{"formula": "amorphous In-Ga-Zn oxide (In:Ga:Zn = 1:4:1)", "case": "Ga atom (bonded to 4 O; 2.89 Å from the defect) at an O vacancy with one H 2.6 Å away (charge -1; as H on metal; the missing O was bonded to 1 In and 2 Ga; the metals nearest to the vacant site are Ga at 1.4 Å, In at 1.9 Å, Ga at 2.1 Å, Zn at 3.1 Å and Ga at 3.4 Å)", "xc": "DFT (r2SCAN)", "remark": "not checked against measurements; a learned potential made the glass; metals trap two of the electrons, and in HSE06 such forms are almost never as stable as charge +1; without the cell's charged background, about 0.2 eV higher per unit of positive charge; with the core hole its sign may differ", "initial-state Ga 1s binding-energy shift (relative to its element's mean in the defect-free film) [eV]": -0.08, "initial-state Ga 1s binding-energy shift (relative to the same atom without the defect) [eV]": -0.05}
{"formula": "amorphous InGaZnO4", "case": "Ga atom (bonded to 4 O; 2.47 Å from the defect) at an O vacancy holding two H (charge 0; as one H on metal and a hydroxyl; the missing O was bonded to 3 In; nearest metals In at 2.0 Å, In at 2.2 Å, In at 2.3 Å, Zn at 3.0 Å and In at 3.2 Å)", "xc": "DFT (r2SCAN)", "remark": "not checked against measurements; a learned potential made the glass; includes a lasting rearrangement of the glass; with the core hole its sign may differ", "initial-state Ga 1s binding-energy shift (relative to its element's mean in the defect-free film) [eV]": 0.02, "initial-state Ga 1s binding-energy shift (relative to the same atom without the defect) [eV]": 0.15}
{"formula": "a-Ga-Zn-O (cation ratio Ga:Zn = 5:1)", "case": "Ga atom (bonded to 5 O; 3.70 Å from the defect) at an O vacancy holding one H (charge -1; as H on metal; the missing O was bonded to 2 Ga and 1 Zn; nearest metals Ga at 1.6 Å, Ga at 1.6 Å, Zn at 2.3 Å, Ga at 2.9 Å and Ga at 3.1 Å)", "xc": "DFT (r2SCAN)", "remark": "not checked against measurements; a learned potential made the glass; metals trap two of the electrons; without the cell's charged background, about 0.2 eV higher per unit of positive charge; with the core hole its sign may differ", "initial-state Ga 1s binding-energy shift (relative to its element's mean in the defect-free film) [eV]": -0.27, "initial-state Ga 1s binding-energy shift (relative to the same atom without the defect) [eV]": -0.15}
{"formula": "a-In-Ga-O (cation ratio In:Ga = 1:2)", "case": "Ga atom (bonded to 4 O; 3.10 Å from the defect) at interstitial H (charge -1; as a hydroxyl; nearest metals Ga at 2.4 Å, Ga at 2.6 Å, In at 2.6 Å, Ga at 2.7 Å and In at 3.0 Å)", "xc": "DFT (r2SCAN)", "remark": "not checked against measurements; a learned potential made the glass; metals trap two of the electrons, and in HSE06 such forms are almost never as stable as charge +1; without the cell's charged background, about 0.2 eV higher per unit of positive charge; with the core hole its sign may differ", "initial-state Ga 1s binding-energy shift (relative to its element's mean in the defect-free film) [eV]": -0.06, "initial-state Ga 1s binding-energy shift (relative to the same atom without the defect) [eV]": -0.10}
{"formula": "Ga2O3 (amorphous)", "case": "Ga atom (bonded to 5 O; 2.96 Å from the defect) at interstitial H (charge -1; as H on metal; nearest metals Ga at 1.6 Å, Ga at 2.8 Å, Ga at 2.9 Å, Ga at 3.0 Å and Ga at 3.2 Å)", "xc": "DFT (r2SCAN)", "remark": "not checked against measurements; a learned potential made the glass; usually not the lowest form at this charge; without the cell's charged background, about 0.2 eV higher per unit of positive charge; with the core hole its sign may differ", "initial-state Ga 1s binding-energy shift (relative to its element's mean in the defect-free film) [eV]": -0.07, "initial-state Ga 1s binding-energy shift (relative to the same atom without the defect) [eV]": -0.10}
{"formula": "amorphous indium gallium zinc oxide with an atomic ratio of In:Ga:Zn = 2:1:3", "case": "Ga atom (bonded to 4 O; 3.85 Å from the defect) at an O vacancy (charge 0; the missing O was bonded to 2 In and 1 Zn; nearest metals Zn at 1.3 Å, In at 2.1 Å, In at 2.2 Å, Ga at 2.9 Å and Ga at 3.0 Å)", "xc": "DFT (r2SCAN)", "remark": "not checked against measurements; a learned potential made the glass; with the core hole its sign may differ", "initial-state Ga 1s binding-energy shift (relative to its element's mean in the defect-free film) [eV]": -0.04, "initial-state Ga 1s binding-energy shift (relative to the same atom without the defect) [eV]": 0.09}
{"formula": "amorphous indium gallium zinc oxide with an atomic ratio of In:Ga:Zn = 1:3:2", "case": "Ga atom (bonded to 4 O; 3.88 Å from the defect) at an O vacancy (charge 0; the missing O was bonded to 1 In and 2 Ga; nearest metals Ga at 1.8 Å, In at 1.8 Å, Ga at 2.8 Å, Ga at 3.3 Å and Zn at 3.3 Å)", "xc": "DFT (r2SCAN)", "remark": "not checked against measurements; a learned potential made the glass; with the core hole its sign may differ", "initial-state Ga 1s binding-energy shift (relative to its element's mean in the defect-free film) [eV]": 0.21, "initial-state Ga 1s binding-energy shift (relative to the same atom without the defect) [eV]": -0.06}
{"formula": "a-In-Ga-O (cation ratio In:Ga = 3:1)", "case": "Ga atom (bonded to 4 O; to 5 O without the defect; 2.41 Å from the defect) at an O vacancy (charge +2; the missing O was bonded to 2 In and 2 Ga; nearest metals Ga at 2.3 Å, In at 2.3 Å, Ga at 2.4 Å, In at 2.6 Å and Ga at 3.4 Å)", "xc": "DFT (r2SCAN)", "remark": "not checked against measurements; a learned potential made the glass; includes a lasting rearrangement of the glass; without the cell's charged background, about 0.2 eV higher per unit of positive charge; with the core hole its sign may differ", "initial-state Ga 1s binding-energy shift (relative to its element's mean in the defect-free film) [eV]": 0.53, "initial-state Ga 1s binding-energy shift (relative to the same atom without the defect) [eV]": 0.27}
{"formula": "amorphous In-Ga oxide (In:Ga = 1:5)", "case": "Ga atom (bonded to 5 O; 3.22 Å from the defect) at interstitial H (charge -1; as a hydroxyl; nearest metals Ga at 2.6 Å, In at 2.7 Å, Ga at 2.8 Å, Ga at 3.1 Å and Ga at 3.2 Å)", "xc": "DFT (r2SCAN)", "remark": "not checked against measurements; a learned potential made the glass; metals trap two of the electrons, and in HSE06 such forms are almost never as stable as charge +1; includes a lasting rearrangement of the glass; without the cell's charged background, about 0.2 eV higher per unit of positive charge; with the core hole its sign may differ", "initial-state Ga 1s binding-energy shift (relative to its element's mean in the defect-free film) [eV]": -0.15, "initial-state Ga 1s binding-energy shift (relative to the same atom without the defect) [eV]": -0.06}
{"formula": "amorphous indium gallium zinc oxide with an atomic ratio of In:Ga:Zn = 3:2:1", "case": "Ga atom (bonded to 4 O; 3.89 Å from the defect) at interstitial H (charge -1; as H on metal; nearest metals In at 1.8 Å, In at 2.2 Å, Ga at 3.0 Å, Zn at 3.6 Å and In at 3.7 Å)", "xc": "DFT (r2SCAN)", "remark": "not checked against measurements; a learned potential made the glass; usually not the lowest form at this charge; includes a lasting rearrangement of the glass; without the cell's charged background, about 0.2 eV higher per unit of positive charge; with the core hole its sign may differ", "initial-state Ga 1s binding-energy shift (relative to its element's mean in the defect-free film) [eV]": 0.20, "initial-state Ga 1s binding-energy shift (relative to the same atom without the defect) [eV]": 0.03}
{"formula": "amorphous In-Ga oxide (In:Ga = 1:1)", "case": "Ga atom (bonded to 4 O; 3.04 Å from the defect) at an O vacancy (charge +2; the missing O was bonded to 2 In and 1 Ga; nearest metals In at 2.1 Å, In at 2.7 Å, Ga at 3.0 Å, Ga at 3.0 Å and Ga at 3.2 Å)", "xc": "DFT (r2SCAN)", "remark": "not checked against measurements; a learned potential made the glass; includes a lasting rearrangement of the glass; without the cell's charged background, about 0.2 eV higher per unit of positive charge; with the core hole its sign may differ", "initial-state Ga 1s binding-energy shift (relative to its element's mean in the defect-free film) [eV]": 0.10, "initial-state Ga 1s binding-energy shift (relative to the same atom without the defect) [eV]": -0.01}
{"formula": "a-Ga-Zn-O (cation ratio Ga:Zn = 2:1)", "case": "Ga atom (bonded to 4 O; 2.50 Å from the defect) at interstitial H (charge -1; as H on metal; nearest metals Zn at 1.7 Å, Zn at 1.7 Å, Ga at 2.5 Å, Ga at 3.1 Å and Ga at 3.3 Å)", "xc": "DFT (r2SCAN)", "remark": "not checked against measurements; a learned potential made the glass; usually not the lowest form at this charge; includes a lasting rearrangement of the glass; without the cell's charged background, about 0.2 eV higher per unit of positive charge; with the core hole its sign may differ", "initial-state Ga 1s binding-energy shift (relative to its element's mean in the defect-free film) [eV]": 0.38, "initial-state Ga 1s binding-energy shift (relative to the same atom without the defect) [eV]": 0.29}